DFT results

crystal & system & method & remark & energetically favoured charge state with EF at the top of the GaN valence band [e] & stable defect charge state at EF = EC of GaN [e] \\
\hline
an O vacancy near the interface of Al2SiO5 on GaN(0001) & 3.7 Å into the amorphous Al2SiO5 from interface 2, the N face, (000-1), of GaN against Al2SiO5, at a site bonded to 1 Al + 1 Si & HSE06 & one site in one model; shallow levels aren't counted; includes a wider rearrangement of the stack; a lower structure may be missing & 2 & 0.00 \\